| Formula | Symmetry | Case | Theory | Remark | Result |
|---|---|---|---|---|---|
| SrHe2TiF6 | Fm-3m, No. 225 | - | r2SCAN | doubtful | hole mass (harmonic mean over directions) 6.414 m_e |
| LiBaAs | P63/mmc | - | rMGGAC | - | hole mass (harmonic mean over directions) 0.369 m_e |
| SnCuLiMgSe4 | I-4, No. 82 | - | PBEsol | - | hole mass (harmonic mean over directions) 0.296 m_e; shear modulus (Hill average) 16.29 GPa; Young's modulus (Hill average) 43.64 GPa; elastic constant C11 58.66 GPa; elastic constant C12 41.62 GPa; elastic constant C13 37.07 GPa |
| KNO3 | R3m, No. 160 | - | r2SCAN | doubtful | hole mass (harmonic mean over directions) 3.475 m_e |
| KInMo2O8 | P-3m1 | - | TASK | doubtful | hole mass (harmonic mean over directions) 3.101 m_e |
| Rh2Hf2AsP | P-4m2, No. 115 | - | LDA | - | hole mass (harmonic mean over directions) 0.276 m_e |
| Li5RbO6 | Imm2, No. 44 | - | PBEsol | - | hole mass (harmonic mean over directions) 2.875 m_e; highest zone-centre vibration of the computed cell 954.0 cm⁻¹ |
| CdCaC2N4 | R-3m, No. 166 | 1:1 superlattice | r2SCAN | - | hole mass (harmonic mean over directions) 0.908 m_e |
| Al2Mg3O6 | R3m, No. 160 | - | PBEsol | - | hole mass (harmonic mean over directions) 3.004 m_e; shear modulus (Hill average) 54.28 GPa; Young's modulus (Hill average) 146.2 GPa; elastic constant C11 237.3 GPa; elastic constant C12 147.6 GPa |
| MoKCs2Br4F2 | I4/mmm, No. 139 | - | r2SCAN | doubtful | hole mass (harmonic mean over directions) 4.370 m_e |
| Pt3NiTi4Ge4 | P-43m, No. 215 | - | LDA | - | hole mass (harmonic mean over directions) 0.698 m_e |
| NbNa2O3F | I4mm, No. 107 | - | vdW-DF3-opt1 | - | hole mass (harmonic mean over directions) 1.645 m_e |
| InCuSTe | I2_12_12_1, No. 24 | - | r2SCAN | doubtful: the gap is so narrow that the bands may be inverted | hole mass (harmonic mean over directions) 0.127 m_e |
| Pb2CaSrO6 | Pmc2_1, No. 26 | - | SOGGA11 | doubtful | hole mass (harmonic mean over directions) 1.189 m_e |
| Bi4Ir4TeSe3 | R3, No. 146 | - | r2SCAN | - | hole mass (harmonic mean over directions) 0.316 m_e |
| SrSi4O9 | P-6c2, No. 188 | - | r2SCAN+D3(BJ)-ATM | - | hole mass (harmonic mean over directions) 2.001 m_e |